Simulation summary

Al4InP2Sb3 (Imm2) by LDA → conduction-band effective mass 0.13 m_e
Bi₂YInO₆ (Pc) by PBEsol (remark: doubtful) → conduction-band effective mass 0.68 m_e
ordered CrGaSe₂.₅S₀.₅ (Cm) by vdW-DF2 → conduction-band effective mass 0.88 m_e
Pb3Te2Br2 (P-1) by PBEsol → conduction-band effective mass 0.22 m_e
BaCrO₄ (barium chromate) (I4₁/amd) by PBEsol → conduction-band effective mass 1.29 m_e
Rb₂ZrBrCl₅ (I4mm) by r²SCAN (remark: doubtful) → conduction-band effective mass 1.86 m_e
CsLiTlBi (R3m) by HSE06 → conduction-band effective mass 0.26 m_e
La₂YLuO₆ (R3) by HSE06 → conduction-band effective mass 0.52 m_e
CoTeMoO6 (P21212), sheet, 1 layer by r²SCAN (remark: not the ground state; doubtful) → conduction-band effective mass 1.78 m_e
Cs₂BaCd₂Se₄ (C2/m) by PBEsol → conduction-band effective mass 0.22 m_e
BaCdOS (P6₃mc) by r²SCAN+D3(BJ) → conduction-band effective mass 0.27 m_e
InAl₅Se₅S (Cm) by LDA (remark: doubtful) → conduction-band effective mass 0.43 m_e